Within r²SCAN shifted to the HSE06 gap, SrCaCoN2 (strontium calcium cobalt nitride) (C2/m, #12) is found to have a refractive index at 589 nm (along b) of 2.53, a refractive index at 589 nm (at 15° from c) of 2.72 and a refractive index at 589 nm (at 52° from a) of 3.27. RbTbIn2I6 (rubidium terbium indium iodide) (R3, #146) was studied in r²SCAN+rVV10 shifted to the HSE06 gap, where its refractive index at 589 nm (across c) equals 2.29 and its refractive index at 589 nm (along c) equals 2.21. Within r²SCAN shifted to the HSE06 gap, BaCaH2O8P2 (P21/c, #14) is found to have a refractive index at 589 nm (nearly perpendicular to the bc plane) of 1.64, a refractive index at 589 nm (at 3° from c) of 1.66 and a refractive index at 589 nm (along b) of 1.66. C7H7BF3KO (Pca21, #29) was studied in r²SCAN+rVV10 shifted to the HSE06 gap, where its refractive index at 589 nm (along a) equals 1.60, its refractive index at 589 nm (along b) equals 1.71 and its refractive index at 589 nm (along c) equals 1.59.